Within PBEsol+DMFT, PdSnSb [F-43m] is found to have a largest lasting moment of a d shell in the paramagnet of 0.018 μB, a largest instantaneous moment of a d shell of 0.720 μB and a mass enhancement of the quasiparticles of 1.007.

Within PBEsol+DMFT, Hf1 Rh2 Zn1 [Pmmm] is found to have a largest lasting moment of a d shell in the paramagnet of 0.050 μB, a largest instantaneous moment of a d shell of 1.163 μB and a mass enhancement of the quasiparticles of 1.075.

Zr2CoNi [P21/m] was studied in PBEsol+DMFT, where its largest lasting moment of a d shell in the paramagnet equals 0.066 μB, its largest instantaneous moment of a d shell equals 1.424 μB and its mass enhancement of the quasiparticles equals 1.100.

Pd2 Pt1 S4 Se1 Te1 [P1] was studied in PBEsol+DMFT, where its largest lasting moment of a d shell in the paramagnet equals 0.043 μB, its largest instantaneous moment of a d shell equals 0.960 μB and its mass enhancement of the quasiparticles equals 1.032.

Ca1 Ga1 La1 Pd1 [F-43m] was studied in PBEsol+DMFT, where its largest lasting moment of a d shell in the paramagnet equals 0.018 μB, its largest instantaneous moment of a d shell equals 0.649 μB and its mass enhancement of the quasiparticles equals 1.005.

Within PBEsol+DMFT, Ni2 Sn1 Zr2 [Cmmm] (+1.5% biaxial strain parallel to (010), zero out-of-plane strain) is found to have a largest lasting moment of a d shell in the paramagnet of 0.043 μB, a largest instantaneous moment of a d shell of 1.040 μB and a mass enhancement of the quasiparticles of 1.099.

V3N2 [R-3c] (on the lattice of Nb3N2) was studied in PBEsol+DMFT, where its largest lasting moment of a d shell in the paramagnet equals 0.451 μB, its largest instantaneous moment of a d shell equals 1.939 μB and its mass enhancement of the quasiparticles equals 1.622.

Within PBEsol+DMFT, L12 Mn3Ge [Pm-3m] (uniaxial strain ∥ [001]: -2.4%) is found to have a largest lasting moment of a d shell in the paramagnet of 2.862 μB and a largest instantaneous moment of a d shell of 3.213 μB.

Cs2Au2TiS4 [C222] was studied in PBEsol+DMFT, where its largest lasting moment of a d shell in the paramagnet equals 0.047 μB and its largest instantaneous moment of a d shell equals 1.502 μB.

Al1 Cr2 Mo1 [Fm-3m] was studied in PBEsol+DMFT, where its largest lasting moment of a d shell in the paramagnet equals 1.157 μB, its largest instantaneous moment of a d shell equals 2.326 μB and its mass enhancement of the quasiparticles equals 2.295.

Within PBEsol+DMFT, Au1 Li1 Nb1 [Cmme] is found to have a largest lasting moment of a d shell in the paramagnet of 0.106 μB, a largest instantaneous moment of a d shell of 1.750 μB and a mass enhancement of the quasiparticles of 1.085.

S2 Se4 Ti3 [P-3m1] was studied in PBEsol+DMFT, where its largest lasting moment of a d shell in the paramagnet equals 0.066 μB, its largest instantaneous moment of a d shell equals 1.475 μB and its mass enhancement of the quasiparticles equals 1.095.

O6 Sc2 Sr1 Ti1 [P-3m1] (keeping the SrSc2HfO6 lattice) was studied in PBEsol+DMFT, where its largest lasting moment of a d shell in the paramagnet equals 0.000 μB and its largest instantaneous moment of a d shell equals 1.139 μB.

Within PBEsol+DMFT, S1 Se1 Ti1 [P6_3mc] is found to have a largest lasting moment of a d shell in the paramagnet of 0.042 μB, a largest instantaneous moment of a d shell of 1.457 μB and a mass enhancement of the quasiparticles of 1.091.

La2CoNiSe6 [R-3] was studied in PBEsol+DMFT, where its largest lasting moment of a d shell in the paramagnet equals 0.502 μB, its largest instantaneous moment of a d shell equals 1.455 μB and its mass enhancement of the quasiparticles equals 1.513.

S5 Te3 V3 Zr1 [P3m1] (keeping the Hf3ZrS5Te3 lattice) was studied in PBEsol+DMFT, where its largest lasting moment of a d shell in the paramagnet equals 1.504 μB, its largest instantaneous moment of a d shell equals 2.172 μB and its mass enhancement of the quasiparticles equals 2.683.

TiSiC2 [P3m1] was studied in PBEsol+DMFT, where its largest lasting moment of a d shell in the paramagnet equals 0.000 μB and its largest instantaneous moment of a d shell equals 1.461 μB.

CoSnCl5F [P1] was studied in PBEsol+DMFT, where its largest lasting moment of a d shell in the paramagnet equals 2.851 μB and its largest instantaneous moment of a d shell equals 2.883 μB.

Within PBEsol+DMFT, Ir3 Ru1 [P4/mmm] (keeping the FeIr3 lattice) is found to have a largest lasting moment of a d shell in the paramagnet of 0.104 μB, a largest instantaneous moment of a d shell of 1.546 μB and a mass enhancement of the quasiparticles of 1.058.

Within PBEsol+DMFT, hexagonal ZnTiO3 (-1.2% equibiaxial strain in (0001)) is found to have a largest lasting moment of a d shell in the paramagnet of 0.027 μB and a largest instantaneous moment of a d shell of 1.176 μB.

γ′-Ni3Al [Pm-3m] (-0.8% biaxial strain in the (001) plane) was studied in PBEsol+DMFT, where its largest lasting moment of a d shell in the paramagnet equals 0.154 μB, its largest instantaneous moment of a d shell equals 0.999 μB and its mass enhancement of the quasiparticles equals 1.655.

Within PBEsol+DMFT, Pd3 Si1 Zr2 [R-3m] is found to have a largest lasting moment of a d shell in the paramagnet of 0.026 μB, a largest instantaneous moment of a d shell of 0.791 μB and a mass enhancement of the quasiparticles of 1.011.

Within PBEsol+DMFT, Hf1 Ir1 Ru1 Tl1 [F-43m] (keeping the HfRuIrAl lattice) is found to have a largest lasting moment of a d shell in the paramagnet of 0.050 μB, a largest instantaneous moment of a d shell of 1.417 μB and a mass enhancement of the quasiparticles of 1.086.

B1 Co2 La1 Sn2 [P4/mmm] (keeping the LaCo2Ga2B lattice) was studied in PBEsol+DMFT, where its largest lasting moment of a d shell in the paramagnet equals 0.281 μB, its largest instantaneous moment of a d shell equals 1.359 μB and its mass enhancement of the quasiparticles equals 1.408.